First-principles data

Task: estimate the DFT-PBE result for In2Y3N5 (11-20) in R-3m (t_film = 6.9 Å).
Answer: surface energy σ 1.7 J/m2

When NbC (Fm-3m) is measured, the mean surface energy is 2.35 J/m².
Q: What does DFT-PBEsol give for rock-salt niobium carbide (001) in Fm-3m (t_film = 17.9 Å) (remark: doubtful: it includes the strain energy of another functional's geometry)?
A: The surface energy σ is 1.7 J/m2.

Q: What does DFT-PBE give for VNbO5 (010) in Cm (t_film = 3.7 Å)?
A: The surface energy σ is 0.4 J/m2.

Q: What does DFT-PBE give for InAlSbBi (11-20) in R3m (t_film = 6.9 Å)?
A: The surface energy σ is 0.4 J/m2.

Q: What does PET-OMAD-S (machine-learned potential) give for AlSc4N5 (100) in C2/m (t_film = 9.0 Å)?
A: The surface energy σ is 3.4 J/m2.

Task: estimate the rSCAN result for α-PbO2-type germanium dioxide (100) (t_film = 8.8 Å) (remark: doubtful: it includes the strain energy of another functional's geometry).
Answer: surface energy σ 1.7 J/m2

Task: estimate the PW91 result for tetragonal barium peroxide (001) (t_film = 10.4 Å).
Answer: surface energy σ 0.3 J/m2

As measured, TiO2 (brookite, Pbca) has a mean surface energy of 1 J/m² (calorimetry).
Task: estimate the DFT-PBEsol result for brookite titanium dioxide (010) (t_film = 9.2 Å).
Answer: surface energy σ 1.0 J/m2

Task: estimate the DFT-PBE result for PbMg (100) in Pmma (t_film = 10.7 Å) (remark: doubtful: it includes the strain energy of another functional's geometry).
Answer: surface energy σ 0.3 J/m2

Q: What does PET-OMAD-S (machine-learned potential) give for AlMoTi2 (110) in Fm-3m (t_film = 6.7 Å)?
A: The surface energy σ is 2.1 J/m2.

Q: What does DFT (r2SCAN) give for the (010) surface of Nb2AsP in Imm2 (11.9 Å film)?
A: The surface energy σ is 2.6 J/m2.

Task: estimate the DFT (LDA) result for ZrSiC2 (11-20) in R3m (t_film = 8.2 Å) (remark: doubtful: it includes the strain energy of another functional's geometry).
Answer: surface energy σ 1.6 J/m2

Q: What does DFT (r2SCAN) give for strontium gallium tantalate (100) in I4/m (t_film = 5.5 Å)?
A: The surface energy σ is 1.1 J/m2.

Task: estimate the PET-OMAD-S (machine-learned potential) result for Al4CuRh (100) in I422 (t_film = 9.0 Å).
Answer: surface energy σ 1.7 J/m2

Task: estimate the DFT (LDA) result for calcium cyanamide (11-20) in R-3m (t_film = 9.3 Å) (remark: doubtful: it includes the strain energy of another functional's geometry).
Answer: surface energy σ 0.8 J/m2

Task: estimate the PET-OMAD-S (machine-learned potential) result for Ga2PAs (11-20) in P3m1 (t_film = 5.9 Å).
Answer: surface energy σ 0.7 J/m2